DFT results

Calculations on the etch step (*Si)2SiBr2 + HBr(g) → (*Si)SiBr3 + *SiH (HBr breaking the Si-Si back bond; once the site has reacted with 1 HBr) on (2×1)-reconstructed Si(100) surface with each dimer atom capped by a single H (simulation cell of 1.18 nm²) with r2SCAN+rVV10 yield a length of the new Si-Br bond in the product of 2.23 Å and a length of the new Si-H bond in the product of 1.48 Å.